Calculated properties

Within LAK on r2SCAN geometries, an O atom (bonded to 3 Ga; 2.98 Å from the defect) at interstitial H (charge -1; as a hydroxyl; nearest metals Ga at 2.3 Å, Ga at 2.5 Å, Ga at 2.6 Å, Ga at 2.9 Å and Ga at 3.2 Å) in non-crystalline Ga2O3 (remark: such values missed their lab check; a learned potential made the glass; metals trap two of the electrons, and in HSE06 such forms are almost never as stable as charge +1; includes a lasting rearrangement of the glass) is found to have a nuclear quadrupole coupling constant C_Q of ¹⁷O of 6.09 MHz.
An O atom (bonded to 1 In, 1 Ga and 1 Zn at 1.87 to 2.12 Å) in amorphous oxide with a metal composition of In:Ga:Zn = 1:3:6 (pristine, quenched model 1) was studied in LAK on r2SCAN geometries (remark: such values missed their lab check; a learned potential made the glass), where its nuclear quadrupole coupling constant C_Q of ¹⁷O equals 4.29 MHz.
An O atom (bonded to 1 In and 2 Ga; 1.59 Å from the defect) at interstitial H (charge +1; as a hydroxyl; nearest metals Ga at 2.5 Å, Ga at 2.6 Å, In at 2.7 Å, Ga at 2.7 Å and In at 2.9 Å) in amorphous In-Ga-O with In:Ga = 1:2 was studied in HSE06 on r2SCAN geometries (remark: such values missed their lab check; a learned potential made the glass; includes a lasting rearrangement of the glass), where its nuclear quadrupole coupling constant C_Q of ¹⁷O equals 4.39 MHz.
Within r²SCAN, an O atom (bonded to 2 Ga and 1 Zn; 2.61 Å from the defect) at interstitial H (charge -1; as a hydroxyl; nearest metals Zn at 2.6 Å, In at 2.6 Å, In at 2.7 Å, Ga at 3.0 Å and Ga at 3.1 Å) in amorphous oxide with a metal composition of In:Ga:Zn = 1:3:2 (remark: such values missed their lab check; a learned potential made the glass; metals trap two of the electrons, and in HSE06 such forms are almost never as stable as charge +1) is found to have a nuclear quadrupole coupling constant C_Q of ¹⁷O of 5.23 MHz and a quadrupolar asymmetry of 0.08.